Computed values

formula  space group  case  functional  remark  calculated decrease in band gap [eV]  valence band maximum relative to that of the perfect crystal [eV]  CBM shift relative to the perfect crystal [eV]
BP  F-43m  antiphase boundary on (112), cell with two inequivalent boundaries, repeated every 30 Å  TASK on r2SCAN geometries  not checked against measurements  0.555  0.201  -0.354